DFT results

With PBEsol, we obtain for monoclinic Mg5NbO6 (C2/m, no. 12) (remark: doubtful: a missing or small moment may come from starting with too little spin, or none) a density of states N(E) averaged over approximately E_F ± 0.4 eV of 0.569 states/eV per atom. With r2SCAN-L, we obtain for orthorhombic Ta2NbAl9 (Fmmm, no. 69) a density of states N(E) averaged over approximately E_F ± 0.4 eV of 0.174 states/eV per atom. With HSEsol+SOC, we obtain for TaTiN2 (P321) (on the lattice of TaMoN2) a density of states N(E) averaged over approximately E_F ± 0.4 eV of 0.262 states/eV per atom. Calculations on monoclinic Ni8AgAu (P2/m, no. 10) with BEEF-vdW yield a density of states N(E) averaged over approximately E_F ± 0.4 eV of 1.411 states/eV per atom, a spin polarisation near the Fermi level of -69.35 %, a highest spin magnetic moment among all atomic sites of 0.693 Bohr magnetons and an energy relative to the composition-weighted average of Ni4Ag and Ni4Au in their R-3m forms of -6.477 meV per atom. Calculations on ZrVCr4 (F-43m) with LDA yield a density of states N(E) averaged over approximately E_F ± 0.4 eV of 0.910 states/eV per atom, a Voigt–Reuss–Hill shear modulus of 62.57 GPa, a VRH Young's modulus of 172.3 GPa, a maximum zone-centre vibrational frequency of the computational cell of 422.0 cm^-1, an energy relative to the composition-weighted average of ZrCr2 and VCr2 in their Fd-3m forms of 26.07 meV per atom and a VRH Poisson's ratio of 0.377. Calculations on orthorhombic Y2PdPtAu2Ag2 (C222, no. 21) with LDA yield a density of states N(E) averaged over approximately E_F ± 0.4 eV of 0.388 states/eV per atom. Calculations on ZrTiN2 (P-6) with r2SCAN yield a density of states N(E) averaged over approximately E_F ± 0.4 eV of 0.564 states/eV per atom. With LDA, we obtain for rhombohedral VRh3 (R-3m, no. 166) a density of states N(E) averaged over approximately E_F ± 0.4 eV of 0.779 states/eV per atom. Calculations on monoclinic SnPbC3Si3 (Pm, no. 6) with optB88-vdW yield a density of states N(E) averaged over approximately E_F ± 0.4 eV of 0.298 states/eV per atom. Calculations on monoclinic Ta5Pt (P2/m, no. 10) with SG4 yield a density of states N(E) averaged over approximately E_F ± 0.4 eV of 0.827 states/eV per atom. With r2SCAN, we obtain for Sc2ZrZnC (P4/mmm) a density of states N(E) averaged over approximately E_F ± 0.4 eV of 0.687 states/eV per atom and a maximum zone-centre vibrational frequency of the computational cell of 570.7 cm^-1. Calculations on tetragonal Ba2Y2Li3Ag (I4mm, no. 107) with WC yield a density of states N(E) averaged over approximately E_F ± 0.4 eV of 1.111 states/eV per atom. Calculations on orthorhombic CaLaZnIn (Imm2, no. 44) with HSE06 yield a density of states N(E) averaged over approximately E_F ± 0.4 eV of 0.412 states/eV per atom. With LDA, we obtain for TaNbV3Al (R3m) a density of states N(E) averaged over approximately E_F ± 0.4 eV of 1.008 states/eV per atom. With HSE06, we obtain for orthorhombic Ag8CuNi (Cmmm, no. 65) a density of states N(E) averaged over approximately E_F ± 0.4 eV of 0.252 states/eV per atom and an energy relative to the composition-weighted average of Ag4Cu and Ag4Ni in their I4/mmm forms of -6.922 meV per atom. With revTPSS, we obtain for TiAlRu2 (C2/m) a density of states N(E) averaged over approximately E_F ± 0.4 eV of 0.625 states/eV per atom.